First-principles data

| crystal | method | interface energy [J/m²] |
|---|---|---|
| PdSi on ZnO(000-1) | r2SCAN meta-GGA | 1.00 |
| ScCo contact on β-Ga₂O₃(001) | r2SCAN meta-GGA | -2.75 |
| Zr₅Si₃ contact on 6H-SiC(0001̄) | r2SCAN meta-GGA | 1.69 |
| Mo3Ge on InGaAs2(001) | r2SCAN meta-GGA | 1.06 |
| Ti contact on β-Ga₂O₃(2̄01) | r2SCAN meta-GGA | -4.92 |
| Sc3CoC4 on ZnO(10-10) | r2SCAN meta-GGA | -2.92 |
| Sc contact on GaAs(001) | r2SCAN meta-GGA | -3.27 |
| Ag₃In contact on 3C-SiC(110) | r2SCAN meta-GGA | 2.20 |
| PdGa contact on O-terminated diamond(001) | r2SCAN meta-GGA | -1.51 |
| YIr contact on Si(110) | r2SCAN meta-GGA | 0.08 |
| TiSi contact on CdZnTe₂(110) | r2SCAN meta-GGA | 0.83 |
| Y5Si3 on Si(001), with segregated O | r2SCAN meta-GGA | -0.91 |